Ni3Co3FeMn in No. 166, (0001)-plane biaxial strain: +1.6% by MEAM (force field) -> volume per atom 11 Å3/atom
TaLaMg2N4 in No. 119 by GGA-PBEsol -> lattice parameter a 4.461 Å, cell parameter along the c axis 10.18 Å, theoretical density 6.958 g cm⁻³, average distance from each atom to its closest neighbor 2.177 Å
VHfZrNbO8 in I-4, at 6 GPa by GGA-PBEsol -> magnetic moment per atom 0.2 μB per atom
GaInTeSe in No. 10, under an applied pressure of 3 GPa by r²SCAN -> calculated bandgap 0.0 eV
MoNaO3 in No. 221 by PET-MAD-S 1.6 (machine-learned potential) -> GH 93.51 GPa, VRH Young's modulus 239.3 GPa, C11 369.5 GPa, C12 86.44 GPa, C44 70.44 GPa, ν_VRH 0.279
NaRb3H4 in Fmm2 by GGA-PBE -> configurational energy (Pmmm ordering taken as zero) -12.44 meV per atom
FeNd2BaS5 in No. 140 by GGA-PBE -> E_form -2.0 eV atom⁻¹
Ga2CoFe in No. 123, -3.6% axial strain along [110] at fixed cross-section by GGA-PBEsol -> calculated bandgap 0.0 eV